DFT results

* monoclinic ZrHfO₄ (Pc), Hf-site Sb (Sb_{Hf}), polar orthorhombic phase, Hf and Zr in alternate (001) planes, charge -2, spin 1/2, about C1 symmetry, nucleus: Zr with 7 O at 2.13 to 2.35 Å, with the most spin: DFT-HSE06 (remark: hardly checked against measurements for such a metal; this charge is never the stable one; a lower, rearranged state exists; much of the isotropic part may be the PAW potential's error; the isotropic part is numerically unsure by about 3 MHz; the orbital term is left out, and may be large; the isotropic part lacks core polarization) isotropic ⁹¹Zr hyperfine coupling a 45.1 MHz
* monoclinic ZrO₂ (P2₁/c), O-site Cl (Cl_{O}), charge +2, spin 1/2, on the O site with 3 Zr at a mean 2.09 Å, about C1 symmetry, nucleus: Zr with 6 O at 2.02 to 2.33 Å and 1 Cl at 2.45 Å, 2.33 Å from the atom with the most spin: DD-PBE0 on HSE06 geometries (remark: this charge is never the stable one; the isotropic part is numerically unsure by about 3 MHz; the isotropic part lacks core polarization) isotropic ⁹¹Zr hyperfine coupling a 6.16 MHz
* zircon (ZrSiO₄), Zr-site vacancy (V_{Zr}), charge -3, spin 1/2, about Cs symmetry, nucleus: Zr with 8 O at 1.97 to 2.38 Å, 2.37 Å from the atom with the most spin: DD-PBE0 on HSE06 geometries (remark: this charge is never the stable one; the state is in doubt; the isotropic part is numerically unsure by about 3 MHz; the isotropic part lacks core polarization) isotropic ⁹¹Zr hyperfine coupling a 7.77 MHz